DFT results

compound	space group	case	functional	remark	result
w-CdSe with a 180° domain wall on (112̄0)	-	armchair domain wall between opposite polarities, -3% biaxial strain transverse to the polar axis	HSE06 on r2SCAN+rVV10 geometries	not checked against measurements	wall energy 126.1 mJ/m²; domain-wall motion barrier per unit wall area 117.4 mJ/m²
a-SiO₂ (4.1 OH/nm²)	-	reaction [C2H2N3]* + Ru(EtCp)2 → EtCp* + [C2H2N3]Ru(EtCp) (Ru(EtCp)2 = bis(ethylcyclopentadienyl)ruthenium) at a full inhibitor layer of 1,2,4-triazole (bound by triazole + OH* → C2H2N3* + H2O; 3.4 per nm²), supercell area 1.45 nm², p_gas = 10 Pa	transition-state theory on rev-vdW-DF2//r2SCAN+rVV10	not checked against measurements; a higher saddle may lie on the way; from a constrained structure, not a true saddle; one patch of a glass that a learned potential made; the by-product is still bonded; the slab has a lower form; with estimated vibrations	common logarithm of the rate coefficient for the reverse process (per second) at 250 °C 1.4
reaction MgF(OH)(g) → Mg(OH)(g) + F(g)	-	-	B2GP-PLYP-D3(BJ)//ωB97X-D3(BJ)	not checked against measurements	bond strength (BDE, 0 K) 5.98 eV
subsurface interstitial O under the Al-terminated γ-TiAl(110) surface	-	indices of the four-atom cell, the most weakly bound atom of an adsorbed layer of 4.4 O atoms/nm² (3 per cell), with the others left on the surface, most stable site 2.15 to 5 Å deep	rev-vdW-DF2	-	vertical position of O above the clean surface's outermost atoms -2.69 Å; d_min(O–Al) 1.83 Å; d_min(O–Ti) 2.07 Å; shortest distance from this oxygen atom to another oxygen atom of the layer 2.83 Å; Bader charge on O -1.58 e
monoclinic HfO2	P21/c	interstitial H, net spin 0 μB at charge +1 and 1 μB at charge 0, in a metastable form at charge 0	HISS	one charge is never the lowest (negative U); such values missed their lab check	vertical photoionisation energy for electron release from charge state 0 1.48 eV
pristine TiN(100)	-	ordered monolayer of the thiol C11H24OS (R-SH → RS* + ½ H2, R = 11-hydroxyundecyl), packing density 4.48 molecules/nm², 2 per supercell	optB88-vdW on rev-vdW-DF2 geometries	this kind of calculation missed its lab check; such changes were mostly too negative; noisy by about 0.05 eV	overlayer-induced change in work function ΔW 0.93 eV
amorphous In-Ga-Zn oxide (In:Ga:Zn = 3:1:2)	-	O atom (bonded to 3 In; to 3 In and 1 Zn without the defect; 2.51 Å from the defect) at an O vacancy (charge 0; the missing O was bonded to 2 In and 1 Ga; nearest metals Ga at 1.5 Å, In at 1.8 Å, In at 2.5 Å, Ga at 3.4 Å and Zn at 3.5 Å)	HSE06 on r2SCAN geometries	such values missed their lab check; a learned potential made the glass	¹⁷O quadrupole coupling C_Q (eQV_zz/h) 3.68 MHz
ZrO₂ (polar orthorhombic Pca2₁) doped with In on 6.25% of the cation sublattice and charge-balanced by vacancies on 1.56% of O sites	-	(001) thin film under -2% biaxial strain, one quasirandom Zr₃₀In₂O₆₃ supercell	r2SCAN+rVV10	-	cell volume per cation 33.16 Å^3; mean polar displacement of the anions from their fluorite sites 0.282 Å; mean in-plane stress (tensile positive) -9.5 GPa
Mo(110) with half a monolayer of O adsorbed at three-fold hollows in a (2×1) pattern	-	surface Mo atom (bonded to O and 10 Mo, and to O of the adsorbate; 1.1 Å below the adsorbate-free surface's top heavy atom) beside reacted HCOOH (split into CHO2 (on Mo) and H (on O)), 0.89 nm⁻² coverage	PBEsol ΔSCF on r2SCAN+rVV10 geometries	other products may be lower	Mo 3d5/2 binding energy (referenced to the Fermi level, calibrated to one measured line) 228.23 eV; Mo 3d5/2 BE shift from the substrate signal 0.34 eV
Sc,Nb-codoped polar orthorhombic ZrO₂ (Pca2₁) with 6.25% Sc and 6.25% Nb on the cation sites	-	zero pressure, one Zr₂₈Sc₂Nb₂O₆₄ SQS	r2SCAN+rVV10	-	CN_eff(O) 3.4; mean bond length around O 2.135 Å
Ru(EtCp)2 adsorbed on a free monolayer of h-BN	-	molecularly adsorbed at 0.74 per nm²	RPBE-D3//r2SCAN+rVV10	not checked against measurements	adsorption energy E_ads (negative = exothermic) -0.68 eV
α-AlF3	R-3c	interstitial Si, with the pure elements as reservoirs	r2SCAN with HSE06 band edges	a lower state may be missing; an unsure finite-size correction; not checked against measurements	defect formation energy E^f for a mid-gap Fermi level 4.90 eV; defect charge state q (E_F at midgap) 2 e
gas-phase reaction MgFCl⁻ → MgF + Cl⁻	-	-	ωB97M-V//ωB97X-D3(BJ)	not checked against measurements	ΔE_diss(0 K) 2.00 eV
isolated neutral Ag–Ir atom pair	-	lowest-energy state found, separate α and β spatial orbitals	scalar-relativistic r2SCAN	-	⟨S²⟩(R = 0.4 Å) 6.01; ⟨S²⟩(R = 0.45 Å) 2.73; ⟨S²⟩(R = 0.5 Å) 0.70; ⟨S²⟩(R = 0.6 Å) 0.86; ⟨S²⟩(R = 0.7 Å) 0.37; ⟨S²⟩(R = 0.8 Å) 2.01
thermal ALD of Ru on the Ru(101̄5) surface from cyclopentadienyl ethyl(dicarbonyl)ruthenium and O₂	-	doses: 10 Pa for 2 s then 100 Pa for 10 s, with 5 s purges	a mean-field microkinetic model on rev-vdW-DF2 (worse than guessing on published processes)	this model missed its lab check; every site acts as a step edge in the model; the precursor already loosens a ligand as it lands; the model has no sink for the precursor's carbon, so any that stays limits growth; saturation is unsure, as dense layers rebuild the surface; no growth of Ru, with solid RuO2 favoured; that may be false, as this functional puts deposition too far uphill	net Ru gain per ALD cycle at a substrate temperature of 100 °C 0.00 atoms/nm²
a-Al₂O₃ (7.2 OH/nm²)	-	reaction O-H* + Ru(tmm)(CO)3 → O-Ru(CO)3(tmm·H)* (Ru(tmm)(CO)3 = tricarbonyl(trimethylenemethane)ruthenium) at a full inhibitor layer of aniline (bound by aniline + OH* → C6H6N* + H2O; 4.5 per nm²), surface cell area 1.11 nm²	ωB97M-V//r2SCAN+rVV10	not checked against measurements; from a constrained structure, not a true saddle; one patch of a glass that a learned potential made; the slab has a lower form	apparent activation energy relative to the separated reactants 8.15 eV; energy barrier with respect to the adsorbed state 8.68 eV; ΔE‡ shift of the TS level by the inhibitor (inhibited − uninhibited, best site on each) 7.50 eV